- α-cristobalite SiO2(101) surface with 4.9 single silanol groups per nm², band of the rock of CH3 bonded to O (2 modes per cell) at the reacting site after the step O-H* + SiMe3(OMe) → O-SiMe2(OMe)* + CH4, in-plane cell area of 1.6 nm²: r²SCAN+rVV10 (remark: such values missed their lab check in r2SCAN+rVV10; the product may have lower forms) harmonic wavenumber (intensity-weighted mean) 1195 cm-1, harmonic wavenumber with D in place of H 928 cm-1
- TS of the silylation RuOF4(g) + SiH2Cl2(g) → RuO(SiHCl2)F3(g) + HF(g), singlet PES: ωB97X-D3(BJ) H-F distance (forming bond) 1.37 Å, H-F Mayer bond order (forming bond) 0.22
- Mo1 P1 in P-6m2, #187, Sc diffusing by the vacancy mechanism, substitutional on the Mo site, paired with a Mo vacancy, chemical potentials limited by the elemental phases or spontaneous vacancy formation, competing compounds neglected: DFT (r2SCAN) (remark: this method missed its lab check; a structure wasn't relaxed in its final electronic state; diffusion in real samples may be far faster) activation energy of diffusion with equilibrium vacancies (Mo-rich) 6.18 eV, activation energy of diffusion with equilibrium vacancies (P-rich) 4.77 eV
- Nb1 Si2 in P6_222, #180, C diffusing interstitially, direction of minimum diffusion coefficient: [001]: RPBE + harmonic transition-state theory on rescaled r²SCAN geometries and vibrations (remark: not checked against measurements) log10 of the diffusivity in m²/s (100 °C) -19.8, log10 of the diffusivity in m²/s (400 °C) -13.9, log10 of the diffusivity in m²/s (800 °C) -11.1, activation energy of diffusion (Arrhenius slope at 400 °C) 1.00 eV, log10 of the diffusion prefactor D0 in m²/s (400 °C) -6.4
- In-Ga-O in the amorphous phase (In:Ga at. ratio 2:1), O atom (bonded to 1 In and 2 Ga; 2.92 Å from the defect) at an O vacancy (charge 0; the missing O was bonded to 2 In and 2 Ga; nearest metals Ga at 1.6 Å, Ga at 1.7 Å, In at 2.6 Å, In at 2.8 Å and Ga at 3.4 Å): LAK on r²SCAN geometries (remark: such values missed their lab check; a learned potential made the glass; includes a lasting rearrangement of the glass; the sign means little, as η is near 1) quadrupole coupling C_Q of ¹⁷O 2.10 MHz
- hydroxylated α-Al2O3(1-102), with 4.1 terminal OH and 4.1 bridging OH per nm², after adsorbing 6.6 HF per nm², surface area of 1.22 nm² per cell: r²SCAN+rVV10 (remark: a rebuilt layer, which a real surface needn't reach; from a provisional projection; the starting surface has a lower form) mean ICOHP of the intact back bonds to Al before the modification (surface O bonded to 1 H of the added atoms) -5.54 eV, mean ICOHP of the intact back bonds to Al after the modification (surface O bonded to 1 H of the added atoms) -3.97 eV
- β-Si3N4(0001) (NH2 6.0 nm⁻², NH 6.0 nm⁻²) with an added HF loading of 0.7 nm⁻², recoil ejection of SiF(NH2) from the surface, SiF(NH2) recoiling as a unit along the outward normal, bound to the surface by 2 Si–N bonds, its Si initially 1.57 Å below the uppermost atom, 1.50 nm² supercell at 0 K: r²SCAN molecular dynamics (remark: not checked against measurements; may be off, as the trajectory didn't conserve energy well; a weaker kick sends it skimming sideways, and might free it in the end; the threshold for a recoil of one of its atoms alone could be quite different) threshold recoil energy (at which the Si leaves as SiF(NH)(NH2)) 13.0 eV
- Pb2ZrTiO6 in R3m, Pt on Zr's site: r²SCAN with HSE06 band edges + a polaron self-interaction correction (remark: spin-orbit coupling matters here, and is left out; less sure for a partly filled d or f shell; may be too deep; a charge may not be stable; the host's gap is unsure) transition level above valence band (+1/0) 0.71 eV, transition level below conduction band (+1/0) 3.17 eV
- Lu1 Si1 in Cmcm, #63, Lu_i, in an interstitial hole (non-split), lowest formation energy among the sites found: PBEsol + dilute-defect thermodynamics with r²SCAN vibrations (remark: not checked against measurements) log10 of the equilibrium concentration per lattice site at 400 °C (stoichiometric crystal) -44.9, log10 of the equilibrium concentration per lattice site at 400 °C (0.2 at.% excess Lu) -31.0, log10 of the equilibrium concentration per lattice site at 400 °C (0.2 at.% excess Si) -52.2
- monoclinic HfO2 in P21/c, Lu on Hf's site next to Y on Hf's site, in its lowest form at each charge: hybrid DFT (HSE06) (remark: not checked against measurements) change in formation energy at a hydrostatic volume change of -1.5% (charge 0) 229 meV, change in formation energy at a hydrostatic volume change of +1.5% (charge 0) -218 meV, change in formation energy at -2% biaxial strain in the (001) plane (charge 0) 507 meV, change in formation energy at +2% biaxial strain in the (001) plane (charge 0) -536 meV, change in formation energy at -1% strain under uniaxial stress along [100] (charge 0) 117 meV, change in formation energy at +1% strain under uniaxial stress along [100] (charge 0) -123 meV
- amorphous Cu50Zr50 with one added Au atom, starting positions at the largest voids, after relaxation, mean over sites: DFT (r2SCAN) (remark: not checked against measurements; a learned potential made the glass; other atoms move most in some hops) solution energy at the easiest hop's saddle (against bulk Au) 0.20 eV
- RuAl(110)/FE-Hf0.5Zr0.5O2(001) (Pca2_1)/RuAl(110) junction at zero bias (short circuit), 8 cation planes thick, ordered alloy, CsCl-type RuAl strained to fit the film, abrupt single-domain model, polarization counted from cubic fluorite, with 1 O removed for each outermost cation at its top interface: RPBE on r²SCAN+rVV10 geometries (remark: not checked against measurements; a band edge may be pinned at the Fermi level; such voltages were far off in lab checks, mostly with the wrong sign) built-in voltage (top electron barrier minus bottom, at zero displacement field) -0.68 V
- shorted thin-film capacitor of wurtzite-structured Al0.67Sc0.33N(0001) with Ta-terminated TaN(111) as top and bottom electrodes, 8 cation planes thick, ordered alloy with zigzag chains of the rarer cation, rock-salt TaN strained to fit the film, abrupt single-domain model, polarized from bottom to top, with one N moved from the film's outermost layer into the electrode at the bottom interface, one per 55 Å², neutral cell: PBEsol on r²SCAN+rVV10 geometries (remark: not checked against measurements; the electrode is strained by up to 5.4%; an electrode reconstructed) energy to move that N into the electrode 1.05 eV
- O-vacancy defect near the interface of an amorphous HfO2 film on amorphous SiO2, 1.3 Å into the amorphous HfO2 from interface 2, total charge 0, reaction: the O vacancy + H2 → 2 H on its cations: r²SCAN+rVV10 + transition-state theory with a kT/h prefactor (remark: one path at one site in one model; not checked against measurements) log10 of the zero-point-corrected reverse rate per second (at 125 °C) -15.8, log10 of the zero-point-corrected reverse rate per second (at 400 °C) -3.8
- subsurface O migration toward the (0001) surface of Ti, initial state: most stable subsurface site down to 2.15 Å, final state: most stable surface site, 1.9 O atoms nm⁻²: r²SCAN+rVV10 + harmonic transition-state theory on rescaled rev-vdW-DF2 geometries and vibrations (remark: the same calculation in rev-vdW-DF2 missed its lab check; magnetic, but relaxed without spin) log10 of the rate constant in s⁻¹ (200 °C) 3.5, log10 of the rate constant in s⁻¹ (300 °C) 5.2, log10 of the rate constant in s⁻¹ (400 °C) 6.4
- a-InGaZnO (In:Ga:Zn = 1:3:6), In atom (bonded to 4 O; to 5 O without the defect; 3.82 Å from the defect) at an O vacancy with one H 2.9 Å away (charge -1; as H on metal; the missing O was bonded to 1 Ga and 2 Zn; the metals nearest to the vacant site are Ga at 1.5 Å, Zn at 1.7 Å, Zn at 1.8 Å, Zn at 2.7 Å and Ga at 3.3 Å): DFT (r2SCAN) (remark: not checked against measurements; a learned potential made the glass; metals trap two of the electrons, and in HSE06 such forms are almost never as stable as charge +1; without the cell's charged background, about 0.2 eV higher per unit of positive charge; with the core hole its sign may differ) initial-state In 1s binding-energy shift (relative to its element's mean in the defect-free film) -0.03 eV, initial-state In 1s binding-energy shift (relative to the same atom without the defect) -0.32 eV
- RhCl(PF3)2* + Al* → Rh(PF3)2* + AlCl* on Rh(111) (11.4 Al/nm² precoverage), in-plane cell area 1.57 nm²: r²SCAN+rVV10//rev-vdW-DF2 (remark: the same calculation in rev-vdW-DF2 missed its lab check on clean surfaces' barriers; the surface itself rearranges; the layer rearranges into a lower form than its reference; an adsorbed state may be short-lived; it may split as it lands; the layer has a lower arrangement that the search missed; the layer rearranges into a higher form than its reference, and a lower one may exist; the search may have missed a lower arrangement of the layer; no saddle, as the path falls straight to the products; the slab's lower magnetic state isn't used) energy of the proposed path's top above the separately adsorbed reactants 0.21 eV
- In-Ga-O in the amorphous phase (In:Ga at. ratio 1:2), O atom (bonded to 3 In and 1 Ga; 3.61 Å from the defect) at interstitial H (charge +1; as a hydroxyl; nearest metals Ga at 2.3 Å, Ga at 2.4 Å, In at 2.5 Å, Ga at 3.0 Å and In at 3.0 Å): DFT (r2SCAN) (remark: such values missed their lab check; a learned potential made the glass) quadrupole coupling C_Q of ¹⁷O -1.30 MHz, field-gradient asymmetry η 0.58
- Ga-Zn-O in the amorphous phase (Ga:Zn at. ratio 1:5), O atom (bonded to 4 Zn; 2.72 Å from the defect) at interstitial H (charge -1; as H on metal; nearest metals Zn at 1.6 Å, Zn at 1.6 Å, Zn at 2.8 Å, Zn at 2.9 Å and Zn at 3.2 Å): DFT (r2SCAN) (remark: not checked against measurements; a learned potential made the glass; usually not the lowest form at this charge; includes a lasting rearrangement of the glass; without the cell's charged background, about 0.2 eV higher per unit of positive charge; with the core hole its sign may differ) initial-state O 1s binding-energy shift (relative to its element's mean in the defect-free film) -0.19 eV, initial-state O 1s binding-energy shift (relative to the same atom without the defect) -0.10 eV
- gas-phase reaction WOCl4(NCMe) → WOCl4 + MeCN, NCMe: acetonitrile: a collision-limit estimate on CCSD(T)//PBE0-D3(BJ) (remark: not checked against measurements) log10 of an upper bound on the high-pressure rate constant in s⁻¹ (200 °C) 10.2, log10 of an upper bound on the high-pressure rate constant in s⁻¹ (300 °C) 11.5, log10 of an upper bound on the high-pressure rate constant in s⁻¹ (400 °C) 12.3
- CH2 on N(CH3)2-precovered Mo(110) (4.5 N(CH3)2/nm²), in-plane cell area 1.12 nm²: rev-vdW-DF2 (remark: the layer rearranges into a higher form than its reference, and a lower one may exist) shortest bond from adsorbate C to surface Mo 2.17 Å, shortest bond from adsorbate H to surface Mo 1.92 Å, longest C-H bond length within the adsorbate 1.19 Å
- polar orthorhombic (Pca21) Hf0.5Zr0.5O2 with Be on 3.12% of the cation sites and compensating vacancies on 1.56% of the O sites, 0% biaxial strain relative to the polar phase's (001) plane, lowest-energy orientation for this phase, one Zr16Hf15BeO63 SQS cell: HSE06 on r²SCAN+rVV10 geometries (remark: not checked against measurements) highest filled level relative to the polar Pca21 film's (aligned at the anions) 0.00 eV, lowest empty level relative to the polar Pca21 film's (aligned at the anions) 0.00 eV
- rutile SnO2, V_O, total spin moment of 0 μB in the +2 charge state and 1 μB in the +1 charge state: HISS (remark: from an extrapolated curve; such values missed their lab check) relaxation energy (charge +1, from the geometry of charge +2) 0.95 eV, Huang Rhys factor (charge +1, from the geometry of charge +2) 30
- thermally activated ALD of NiSi on Ni/Si-terminated NiSi(111) with Ni[MeC(NMe)2]2 in the first half-cycle and SiH4 in the second, doses: 10 Pa for 2 s then 100 Pa for 10 s, with 5 s purges, Me-amd: N,N'-dimethylacetamidinate: a mean-field microkinetic model on rev-vdW-DF2 (worse than guessing on published processes) (remark: this model missed its lab check; growth from the precursor alone may be false; the precursor already loosens a ligand as it lands; the model has no sink for the precursor's carbon, so any that stays limits growth; saturation is unsure, as dense layers rebuild the surface; by-products leave only because the model's crowding weakens their binding; unlimited, CVD-like growth from an endless supply of gas, off the film's composition, with solid C favoured) net Si growth per cycle (300 °C) 110 atoms/nm²